formula & space group & method & remark & result \\
\hline
Fe$_{2}$O$_{8}$WZr & Amm2 & PBE & not the ground state & V/N 14 Å³ per atom \\
Cu2Al3 & R-3m & PBEsol & - & mass per unit volume 4.961 g cm⁻³; mean NN distance 2.556 Å; cell length a 2.803 Å; unit-cell edge length c 30.70 Å; average distance from the Cu site to its 12 nearest neighbors 2.683 Å \\